Computed values

Crystal & Symmetry & Case & Method & Remark & Result \\
\hline
ruthenium aluminide (RuAl) & Pm$\bar{3}$m & under (110)[1$\bar{1}$1] shear, all other stress components relaxed & DFT-r2SCAN & past the first instability in r2SCAN & change in volume when sheared to 21% strain 1.9 %; change in volume when sheared to 24.5% strain 2.5 %; change in volume when sheared to 28% strain 3.1 % \\
gas-phase dissociation ZnMe(SiCl3) → Zn(SiCl3) + CH3 & - & - & B2GP-PLYP-D3(BJ)//ωB97X-D3(BJ) & not checked against measurements & bond dissociation energy at 0 K 2.96 eV \\
scandium trialuminide (Al$_{3}$Sc) & Pm$\bar{3}$m & off-center F on the Al site & PBEsol + defect scattering theory & not checked against measurements & dρ_0/dc (c → 0) 19.7 μΩ cm per at.% \\
the reaction AlH2Br* → AlHBr* + H* on Al-terminated γ-TiAl(110) & - & - & harmonic transition-state theory on RPBE//rev-vdW-DF2 & a bond is so stretched that an adsorbate may be little more than its pieces & log10 of the rate constant of the forward reaction in s⁻¹ at 200 °C 11.7; log10 of the rate constant of the forward reaction in s⁻¹ at 300 °C 11.9; log10 of the rate constant of the forward reaction in s⁻¹ at 400 °C 12.0 \\
non-crystalline In–Ga–Zn oxide with [In]:[Ga]:[Zn] = 4:2:3 & - & Zn atom (bonded to 5 O at 1.95 to 2.45 Å), defect-free, melt-quenched sample 3 & HSE06 on r2SCAN geometries & such values missed their lab check; a learned potential made the glass & C_Q(⁶⁷Zn) 16.8 MHz \\
non-crystalline In–Ga–Zn oxide with [In]:[Ga]:[Zn] = 2:2:1 & - & In atom (neighbours O at 2.07, 2.08, 2.09, 2.20 and 2.23 Å; nearest metal Ga at 2.95 Å; 3.64 Å from the defect) at interstitial H (charge +1; as a hydroxyl; nearest metals In at 2.4 Å, In at 2.6 Å, Ga at 2.7 Å, In at 3.1 Å and In at 3.3 Å) & DFT-r2SCAN & not checked against measurements; a learned potential made the glass; includes a lasting rearrangement of the glass; without the cell's charged background, about 0.2 eV higher per unit of positive charge; with the core hole its sign may differ & initial-state In 1s binding energy relative to the average for indium in the defect-free film 0.15 eV; change in the atom's initial-state In 1s binding energy on introducing the defect 0.19 eV \\
wurtzite BeO & P63mc & C on Be's site, charge -4, C relaxed off the site, like an interstitial beside a vacancy, no free-carrier scattering, 1e20 defects/cm³, averaged over directions & PBEsol (partly with r2SCAN force constants) + T-matrix and Boltzmann transport & the same calculation in r2SCAN missed its lab check on dopants that give free carriers & LTC at room temperature with the defect modelled solely by its mass difference ΔM 362 W m⁻¹ K⁻¹ \\
the transition state of the gas-phase reaction MoO2Br2 + Si(CH3)(OSiH3)3 → MoO2(CH3)Br + SiBr(OSiH3)3 & - & singlet path; second reactant: a molecular model of a methyl; surface modeled: a low-k organosilicate & ωB97X-V & another of the model's groups binds in the highest saddle, which may lie too low & absolute frequency of the imaginary mode 150 cm^-1; d(Mo–Si) of the additional bond between the reactants 2.95 angstrom; Mayer bond order (MBO) of the additional Mo–Si bond linking the reactants 0.15; d(Mo–O) of the additional bond between the reactants 2.34 angstrom; Mayer bond order (MBO) of the additional Mo–O bond linking the reactants 0.18; Hirshfeld partial charge summed over the first reactant's atoms 0.02 e \\
La substituting for Zr paired with an O vacancy at the 180° domain wall on (010) in polar orthorhombic (Pca2₁) ZrO$_{2}$ & - & with tetragonal displacements inverted across the wall and no slip of the polar layers, giving local Pbca order, defect associate of charge +1 occupying (0, 0, 0) and (0.25, -0.25, 0.25) in reduced coordinates of the nonpolar parent, 3-fold oxygen site, 54 Å² of wall per associate, wall motion taking oxygen across the cation plane & r2SCAN+rVV10 & not checked against measurements & E$_{b}$ of the pristine domain wall (same wall area) 0.656 eV \\
the aqueous cleavage of the Si-N bond of SiF3-NHSiH3 (a cluster model of silicon nitride) by F⁻ & - & 1 further explicit water, etchant at 1 mol/L, an alternative to the lowest path found, associative path & PBE0-D3(BJ)/SMD//B3LYP-D4 & this method missed its lab check; with so few waters the separated reactants lie too high, so the etchant seems too reactive; ωB97M-V's Si-N barriers are far below those from measured etch rates & activation free energy at 25 °C (largest rise from the reactants or any earlier minimum) 79.8 kJ/mol \\
H/Si(001)-(2×1) surface & - & reaction GeCl2(g) + H* → GeHCl2* (insertion in a surface bond) at a surface Si atom, 2.36 nm² surface cell & transition-state theory on rev-vdW-DF2//r2SCAN+rVV10 & not checked against measurements & log_10 r for barrier crossing from the gas phase (r in s⁻¹ per unoccupied site, p = 1 Torr, T = 400 °C) -3.8; log_10 r for barrier crossing from the gas phase (r in s⁻¹ per unoccupied site, p = 1 Torr, T = 600 °C) -2.6; log_10 r for barrier crossing from the gas phase (r in s⁻¹ per unoccupied site, p = 1 Torr, T = 800 °C) -1.8; log_10 r for barrier crossing from the gas phase (r in s⁻¹ per unoccupied site, p = 1 Torr, T = 1000 °C) -1.2; log10 of the rate constant (s⁻¹) for reaction from the adsorbed state at 400 °C 3.7; log10 of the rate constant (s⁻¹) for reaction from the adsorbed state at 600 °C 5.7 \\
B at the Σ5 (210)[001] symmetric tilt grain boundary in fcc Cu & - & one solute atom per 0.86 nm² & DFT-r2SCAN & only its sign was checked against measurements & change in Griffith work of interfacial separation per solute atom (Rice-Wang, negative if embrittling), solute at the energetically preferred site on either fracture surface 0.51 eV; solute-induced change in work of separation, with the solute at its most stable site on either fracture surface 0.10 J m⁻² \\